[LDA] lutetium-doped wurtzite GaN (33.3% of cation sites), (0001) film, -3% epitaxial strain, one Ga32Lu16N48 SQS supercell (remark: the same calculation in HSE06 missed its lab check): calculated bandgap energy (counting any defect levels) = 2.33 eV
[HSE06 on r2SCAN+rVV10 geometries] chromium-doped wurtzite AlN (41.7% of cation sites), fully relaxed, single Al28Cr20N48 SQS (remark: this method missed its lab check; a structure wasn't relaxed in its final electronic state; an electronic state is unsure; a structure has almost no gap, so the k-mesh may be too coarse): calculated bandgap energy (counting any defect levels) = 0.52 eV
[HSE06 on r2SCAN+rVV10 geometries] polar orthorhombic Hf0.5Zr0.5O2 with Ge substituting for 6.25% of the cations, -3% biaxial strain relative to the polar phase's (001) plane, lowest-energy orientation for this phase, one Hf15Zr15Ge2O64 SQS cell (remark: not checked against measurements): calculated bandgap energy (counting any defect levels) = 5.55 eV
[HSE06 on r2SCAN+rVV10 geometries] polar orthorhombic (Pca21) ZrO2 with Nb on 3.12% of the cation sites and N on 1.56% of the anion sites, fully relaxed at zero stress, one Zr31NbO63N special quasirandom structure, uniform switching path that exchanges the polar and spacer layers (remark: the band's highest image may be no saddle; another path to the same state is lower): calculated bandgap energy (at the transition state) = 4.90 eV
[r2SCAN+rVV10] 180° ferroelectric domain wall parallel to (010) in the polar orthorhombic (Pca2_1) phase of Zr0.75Hf0.25O2, with the tetragonal pattern reversed and the polar layers in register, which is locally Pbca, cations ordered with one Hf in each 12-atom cell (remark: not checked against measurements): calculated bandgap energy (of a single domain, on the supercell's k-mesh) = 4.48 eV, calculated bandgap energy (with the walls, on the supercell's k-mesh) = 4.41 eV, valence band maximum referenced to the monodomain VBM = -0.01 eV, conduction band edge relative to a single domain's = -0.07 eV
[HSE06 on r2SCAN+rVV10 geometries] polar orthorhombic (Pca21) ZrO2 with Y on 6.25% of the cation sites and compensating vacancies on 1.56% of the O sites, fully relaxed, one Zr30Y2O63 SQS, uniform shift-across (SA) switching path through Pbcm, O passing through the cation planes: calculated bandgap energy (at the transition state) = 4.65 eV
[r2SCAN+rVV10] HfO2:Ni (3.12 cat%) in the monoclinic P21/c phase with compensating V_O on 1.56% of sites, fully relaxed, single Hf31NiO63 SQS (remark: not checked against measurements): calculated bandgap energy (counting any defect levels) = 2.38 eV
[PBEsol] neodymium-doped wurtzite AlN (4.17% of cation sites), fully relaxed, single Al46Nd2N48 SQS (remark: the same calculation in HSE06 missed its lab check; 4f levels left out): calculated bandgap energy (counting any defect levels) = 3.64 eV
[HSE06 on r2SCAN+rVV10 geometries] tetragonal (P42/nmc) ZrO2, clamped to the polar phase's (001) plane at -2% biaxial strain, in its own lowest orientation (remark: not checked against measurements): calculated bandgap energy = 5.67 eV
[HSE06 on r2SCAN+rVV10 geometries] yttrium and tantalum co-doped Hf0.5Zr0.5O2, monoclinic P21/c polymorph, 6.25% and 6.25% of cation sites respectively, -2% biaxial strain relative to the polar phase's (001) plane, lowest-energy orientation for this phase, one Hf14Zr14Y2Ta2O64 SQS cell (remark: not checked against measurements): calculated bandgap energy (counting any defect levels) = 5.23 eV
[r2SCAN] wurtzite GaN co-doped with Mg (12.5% of cation sites) and Zr (12.5% of cation sites), fully relaxed, single Ga36Mg6Zr6N48 SQS (remark: the same calculation in HSE06 missed its lab check): calculated bandgap energy (counting any defect levels) = 2.07 eV
[HSE06 on r2SCAN+rVV10 geometries] wurtzite Al0.75Sc0.25N with La on 16.7% of the cation sites, (0001) film at +1% biaxial strain, one quasi-random Al28Sc12La8N48 cell, lowest unconstrained path found for polarization reversal in 48 formula units: calculated bandgap energy (at the transition state) = 3.18 eV
[DD-PBE0 on r2SCAN+rVV10 geometries] SrTiO3-based perovskite alloy with 1 La on the Sr sublattice and 1 Al on the Ti sublattice per 4 formula units, lowest-energy configuration found, (001) film under -3% biaxial strain, space group P2 (remark: not checked against measurements; for one orientation of the dopants): calculated bandgap energy = 3.68 eV
[LDA] polar orthorhombic HfO2 (Pca2₁) with N on 3.12% of anion sites, charge-compensated by vacancies on 1.56% of O sites, (001) film, biaxial misfit strain +2%, Hf32O61N2 computational cell (remark: not checked against measurements): calculated bandgap energy (counting any defect levels) = 3.19 eV
[HSE06 on r2SCAN+rVV10 geometries] polar orthorhombic (Pca21) ZrO2 with Ba on 3.12% of the cation sites and compensating vacancies on 1.56% of the O sites, +3% biaxial strain relative to the polar phase's (111) plane, lowest-energy orientation for this phase, one Zr31BaO63 SQS cell (remark: not checked against measurements): calculated bandgap energy (counting any defect levels) = 5.29 eV
[LDA] antipolar orthorhombic Pbca ZrO2 with a magnesium cation fraction of 3.12% and a compensating oxygen-vacancy concentration of 1.56% of O sites, -1% biaxial strain relative to the polar phase's (001) plane, lowest-energy orientation for this phase, one Zr31MgO63 SQS cell (remark: not checked against measurements): calculated bandgap energy (counting any defect levels) = 3.62 eV
[HSE06 on r2SCAN+rVV10 geometries] co-substituted antipolar Pbca-Hf0.5Zr0.5O2 with Al at a cation fraction of 3.12% and F at an anion fraction of 1.56%, fully relaxed, single Zr16Hf15AlO63F SQS (remark: not checked against measurements): calculated bandgap energy (counting any defect levels) = 5.58 eV
[HSE06 on r2SCAN+rVV10 geometries] AbA BcB-stacked WS2 bilayer at 0° twist, biaxially strained by -2%, stacking written from the bottom layer up, anion sites capitalized (remark: not checked against measurements): calculated bandgap energy = 2.21 eV
[HSE06 on r2SCAN+rVV10 geometries] wurtzite AlN co-doped with Zn (8.33% of cation sites) and Zr (8.33% of cation sites), (0001) film, -3% epitaxial strain, one Al40Zn4Zr4N48 SQS supercell (remark: this method missed its lab check): calculated bandgap energy (counting any defect levels) = 3.50 eV
[DD-PBE0 on r2SCAN+rVV10 geometries] perovskite SrTiO3, (110) film at +2% biaxial strain, space group Cc (remark: not checked against measurements): calculated bandgap energy = 3.68 eV
[r2SCAN+rVV10] (In, Ta):Hf0.5Zr0.5O2, antipolar orthorhombic Pbca, In/(all cations) = 3.12%, Ta/(all cations) = 3.12%, fully relaxed, single Hf15Zr15InTaO64 SQS (remark: not checked against measurements): calculated bandgap energy (counting any defect levels) = 4.22 eV
[HSE06] Hf0.5Zr0.5O2 in the tetragonal P42/nmc structure with Mg replacing 9.38% of the cations, charge-balanced by vacancies on 4.69% of the O sites, fully relaxed, single Zr15Hf14Mg3O61 SQS (remark: not checked against measurements): calculated bandgap energy (counting any defect levels) = 5.56 eV
[r2SCAN+rVV10] neodymium-doped wurtzite GaN (16.7% of cation sites), fully relaxed, single Ga40Nd8N48 SQS (remark: the same calculation in HSE06 missed its lab check; 4f levels left out): calculated bandgap energy (counting any defect levels) = 1.96 eV
[HSE06 on r2SCAN+rVV10 geometries] wurtzite AlN, (0001) film at 0% biaxial strain, uniform polarization reversal through the layered hexagonal structure: calculated bandgap energy (at the transition state) = 5.02 eV